Simulation summary

Within transition-state theory on HSE06-D3(BJ)//r2SCAN+rVV10, the reaction Hf(NEtMe)4 → Hf(NEtMe)3* + NEtMe* (with further changes of bonds; Hf(NEtMe)4 = tetrakis(ethylmethylamido)hafnium) on monoclinic HfO2(-111) hydroxylated to 2.3 OH/nm² at terminal sites and 2.3 OH/nm² at bridging sites (1.31 nm² cell, gas at 10 Pa) (remark: r2SCAN+rVV10 missed its lab check on sticking probabilities; crowded by its periodic images; other bonds change too; the product can fall back, so it assumes a further step that takes 1 s; with estimated vibrations) is found to have a log10 of the net rate per site in s⁻¹, ignoring competing reactions (150 °C) of 3.6, a log10 of the net rate per site in s⁻¹, ignoring competing reactions (250 °C) of 4.0, a log10 of the net rate per site in s⁻¹, ignoring competing reactions (350 °C) of 4.0 and a log10 of the net rate per site in s⁻¹, ignoring competing reactions (450 °C) of 1.7.
Bis(cyclopentadienyl)nickel adsorbed on a full inhibitor layer of aniline (bound by aniline → C6H6N* + ½ H2; 1.9 per nm²) on pristine Ru(0001) (1.57 nm² cell) was studied in transition-state theory on rev-vdW-DF2//r2SCAN+rVV10 (remark: not checked against measurements; with estimated vibrations), where its Arrhenius activation energy of molecular desorption (250 °C) equals 0.63 eV, its log10 of the rate constant of molecular desorption in s⁻¹ (150 °C) equals 9.1, its log10 of the rate constant of molecular desorption in s⁻¹ (250 °C) equals 10.6 and its log10 of the rate constant of molecular desorption in s⁻¹ (350 °C) equals 11.6.
The reaction [C4H11Si]* + Ru(tmm)(CO)3 → [C4H11Si]Ru(tmm)(CO)2* + CO (Ru(tmm)(CO)3 = tricarbonyl(trimethylenemethane)ruthenium) at a full inhibitor layer of butylsilane (bound by SiH3(nBu) → SiC4H11* + ½ H2; 5.6 per nm²), less one molecule per cell, on bare TiN(100) surface (1.78 nm² cell, gas at 10 Pa) was studied in transition-state theory on rev-vdW-DF2//r2SCAN+rVV10 (remark: not checked against measurements; from a constrained structure, not a true saddle; with estimated vibrations), where its log10 of the rate constant of the reaction from the adsorbed state in s⁻¹ (250 °C) equals -33.8.
Within transition-state theory on optB88-vdW//r2SCAN+rVV10, the reaction HfCp(OMe)3 → Hf(OMe)3* + C5H5* (HfCp(OMe)3 = (cyclopentadienyl)trimethoxohafnium) on bare Cu(111) (0.88 nm² cell, gas at 10 Pa) (remark: r2SCAN+rVV10 missed its lab check on sticking probabilities; crowded by its periodic images) is found to have a log10 of the reverse rate constant in s⁻¹ (250 °C) of -0.4.
The reaction Ru(acac)3 → Ru(acac)2* + acac* (Ru(acac)3 = tris(acetylacetonato)ruthenium) on pristine W(110) (1.48 nm² cell) was studied in optB88-vdW//r2SCAN+rVV10 (remark: r2SCAN+rVV10 missed its lab check on barriers; a higher saddle may lie on the way; a lower path may exist; a structure isn't fully relaxed; crowded by its periodic images; the adsorbed molecule has a nearly broken bond), where its activation barrier (from the adsorbed state) equals 1.20 eV.
Within HSE06-D3(BJ)//r2SCAN+rVV10, (1,3-cyclohexadiene)(methylcyclopentadienyl)iridium adsorbed on a full inhibitor layer of (dimethylamino)trimethylsilane (bound by SiMe3(NMe2) + H* → SiC3H9* + C2H7N; 2.8 per nm²) on a-SiO2 (4.1 OH/nm²) (1.45 nm² cell) (remark: not checked against measurements; one patch of a glass that a learned potential made; the slab has a lower form) is found to have a molecular adsorption energy (negative if bound) of -0.68 eV.